Calculated properties

When monoclinic FeS$_2$I (space group C2/m, monoclinic) (+1.5% (001) biaxial strain) is calculated with PBEsol, the unit-cell edge length a is 6.104 Å, the lattice constant b is 3.529 Å, the c-axis lattice parameter is 7.634 Å, the D$_{calc}$ is 5.177 g/cc, the average nearest-neighbor distance ⟨d$_{NN}$⟩ is 2.372 Å and the shortest Fe–neighbor distance in the first coordination shell is 2.276 Å.